Computed values

crystal; case; method; remark; result
solution equilibrium [Au(C2H8NO)(OH)(H2O)2]^3+ <=> [Au(C2H6NO)(H2O)2]^2+ + H2O + H^+ (water as solvent); ligand, in any protonation state: ethanolamine; PBE0-D3(BJ)/SMD//B3LYP-D4 with no outer waters and a literature proton hydration energy; "the same calculation in ωB97M-V/SMD missed its lab check; the method's mean absolute error on like measurements is 4.1 log units; a structure keeps a stray imaginary mode"; −log K_a at 25 °C -11.5
hydroxylated (101) face of α-cristobalite SiO2 with 4.9 OH nm⁻² present as single silanols; "band of the O-H stretch of OH bonded to Hf (the 2nd highest in wavenumber of 3 such; one mode per cell) at the reacting site before the step Hf-O-H* + Ti(OMe)4 → Hf-O-Ti(OMe)3* + MeOH (earlier: HfCl4 binds at O-H and loses Cl as HCl, then H2O replaces the grafted group's Cl with OH, releasing HCl (three times)), simulation cell of 1.6 nm²"; r²SCAN+rVV10; -; "mean length of the bonds involved in the stretch 0.959 Å; bond-parallel Cartesian force constant k_∥ between the two bonded atoms 51.2 eV/Å²"
borophosphosilicate glass with three B and two P to 14 Si (modelled as Si28B6P4O75); reaction P=O + HCl → P(Cl)-OH of one molecule with one P=O bond, at one 1.45 Å bond picked for a low transition state, with the attacked P bonded to 4 O, and the double bond's O to 1 P; r²SCAN+rVV10; "not checked against measurements; the glass is a bond-switching model"; ΔE(free molecule + empty glass → pre-reaction complex) -0.51 eV
N_Si + H near the Si3N4/Si(001) interface; at a depth of 9.0 Å in the Si from interface 2; DFT (r2SCAN); "one site in one model; the passivant doesn't stay bonded at the defect; not checked against measurements"; "E_bind of H (isolated-atom reference, positive = stable against loss of the atom), same charge 0 with and without the atom 3.01 eV; binding energy E_b with respect to a free H atom (E_F at the Si VBM, E_b > 0 if bound) 3.01 eV; binding energy relative to an isolated H atom with the Fermi level at Si midgap (positive = bound) 3.01 eV; H detachment energy to a free atom (electron chemical potential at the Si conduction band bottom, positive if bound) 2.88 eV"